DFT results

Crystal; Symmetry; Theory; net magnetic moment μ [μ_B/atom]
Ga2 Se4 Zr1; #156; HSE06; 0.00
Co2 Si3 Te3; #148; r2SCAN+rVV10; 0.00
CsNi16Al10Te2; P4/mmm; r2SCAN; 0.00
In2 Na1 Rb1 Te4; #124; r2SCAN+rVV10; 0.00
Be1 Na2 Se4 Si1; #7; r2SCAN; 0.00
Co2 Ir6 Mn1; #63; r2SCAN; 0.07
Ga1 Lu1 O3; #185; r2SCAN; 0.00
Ca8 La1 Pt6; #148; r2SCAN+rVV10; 0.00
Ag1 K2 P1; #63; r2SCAN+rVV10; 0.00
ZnUO4 (zinc uranate); #60; r2SCAN; 0.00
SrCu2Al3; P6/mmm; r2SCAN; 0.00
Ir3 Li1 O6; #58; r2SCAN; 0.00
Al1 Ba2 In1 O5; #74; HSE06; 0.00
Ga1 Tc3 Y2; #194; r2SCAN; 0.00
Ag1 Al1 Ge1 S4; #1; HSE06; 0.00
Au1 Co15 Ga16; #225; r2SCAN; 0.01